We ran r²SCAN+rVV10 on a surface O atom (bonded to 2 Zr, and to Al of the adsorbate; 0.6 Å below the adsorbate-free surface's top heavy atom) beside the adsorbed product of the step O-H* + AlMe2Cl → O-AlMeCl* + CH4 on hydroxylated (001) surface of monoclinic ZrO2 with 7.5 bridging OH groups per nm² (adsorption density 0.93 nm⁻²) (remark: the product may have lower forms) and found that its O-Zr bond length (min) is 2.10 Å, its longest O-Zr bond distance is 2.20 Å and its length of the O-Al bond to the adsorbed species is 1.82 Å.